PET-OMat-S (machine-learned potential) gives Ge5Si in P3m1 (+1.6% uniaxial strain along [0001]) a volume of 23.5 Å³ per atom.
WC gives BaSrPd2Si2Ge4 in Amm2 a formation energy of -0.60 eV per atom.
GGA-PBEsol predicts that w-BN (+1.2% uniaxial strain along [11-20]) has an energy relative to the unstrained cell of 2.361 meV/atom and a uniaxial stress, positive in tension of 10.72 GPa.
SG4 predicts that ordered Ga2.5Al0.5NP2 in #156 has a lowest optical phonon at the zone centre (negative if imaginary) of 47.40 cm⁻¹.
PBEsol+DMFT predicts that MnReIr10 in #12 has a largest lasting moment of a d shell in the paramagnet of 2.566 μB and a largest instantaneous moment of a d shell of 3.060 μB.
HSE gives YPtNi in #74 a lowest optical phonon at the zone centre (negative if imaginary) of 60.59 cm⁻¹.
LDA gives ScHfGa6 in #123 a formation energy of -0.51 eV per atom.
GGA-PBEsol gives CeRuAsO in #129 (remark: without LO-TO splitting) a highest zone-center phonon of 391 cm⁻¹.
GGA-PBEsol gives CrB-type NbB (+1.5% shear strain between [001] and [010]) a lowest optical phonon at the zone centre (negative if imaginary) of 227.5 cm⁻¹.
HSE predicts that Ag2Al in I4/mmm has a volume of 16.6 Å³ per atom.
r2SCAN-L predicts that ordered W0.5Mo0.5O2 in #65 (-2.25% uniaxial strain along [001]) has a volume of 11.0 Å³ per atom.
LDA gives CaPtPb2O6 in #65 (+3% uniaxial strain along [100]) (remark: doubtful: the average over energy may be far from the value at the Fermi level itself, and can even change the other way) a density of states within about 0.2 eV of the Fermi level of 0.297 states/eV per atom.
CHGNet 0.3.0 (machine-learned potential) gives Ba2CuAu in #194 (+1.5% uniaxial strain along [1-100]) a lowest optical phonon at the zone centre (negative if imaginary) of 11.29 cm⁻¹.
HSE gives In3BN2P2 in #115 a density of states within about 0.2 eV of the Fermi level of 0.058 states/eV per atom.
r²SCAN gives Cs3TeO4F in #215 (+3% biaxial strain in the (111) plane, other dimensions held) a lowest optical phonon at the zone centre (negative if imaginary) of 35.44 cm⁻¹, a mean electronic relative permittivity of 2.372, a long-wavelength refractive index (mean over directions) of 1.540 and a birefringence (extraordinary less ordinary index) of 0.001.
HSE predicts that CsKTe in #216 has a volume of 53.6 Å³ per atom.
SG4 predicts that NbSiAs in #129 has a density of states within about 0.2 eV of the Fermi level of 0.196 states/eV per atom.
GGA-PBEsol gives BaCoPtP2 in #119 (on the lattice of BaCoNiP2) (remark: without LO-TO splitting) a highest zone-center phonon of 394 cm⁻¹.
GGA-PBEsol predicts that Sc3CdGa2 in #123 has a lowest optical phonon at the zone centre (negative if imaginary) of 91.87 cm⁻¹.
rVV10 gives PtSBr2 in #11 (+2% biaxial strain in the (100) plane) a volume of 25.8 Å³ per atom.
HSE predicts that W4Rh in #87 (on the lattice of W4Ag) has a computed band gap of 0.00 eV.
PET-MAD-S 1.6 (machine-learned potential) predicts that Sc2Ru3Ga in #65 has a volume of 15.3 Å³ per atom.
PET-MAD-S 1.6 (machine-learned potential) predicts that Ta5Mo in #65 has a lowest optical phonon at the zone centre (negative if imaginary) of 74.76 cm⁻¹.
GGA-PBEsol gives Pb2ZnSSe2 in #44 a transverse speed of sound in a polycrystal of 1.442 km/s and an elastic Debye temperature of 162.2 K.
r²SCAN predicts that CuHg2GaTe2S2 in #1 has a mean distance from S to its 4 nearest neighbours of 2.459 Å.
TASK predicts that CsRbPdS2 in Imm2 has a computed band gap of 1.54 eV.
HSE predicts that IrN2 in #14 (+2.4% uniaxial strain along [010]) has a computed band gap of 1.22 eV.
GGA-PBEsol gives ordered Mo0.75W0.25O3 in #1 (-1.5% biaxial strain in the (001) plane) a volume of 13.2 Å³ per atom.
When unstrained GeTe (rhombohedral, R3m) is measured, the highest zone-centre phonon is 122 cm⁻¹ (A1 mode, Raman). GGA-PBEsol gives rhombohedral GeTe (-0.8% biaxial strain in the (10-10) plane) (remark: without LO-TO splitting) a highest zone-center phonon of 115 cm⁻¹.
HSE gives K2HgF5 in #123 a lowest optical phonon at the zone centre (negative if imaginary) of -61.64 cm⁻¹.
TASK gives Zn2OCl2 in #164 (remark: doubtful) a hole mass (harmonic mean over directions) of 1.148 m_e.
r²SCAN gives Sc2AgSi2 in #127 a phonon-limited resistivity at 300 K of 33.9 μΩ cm.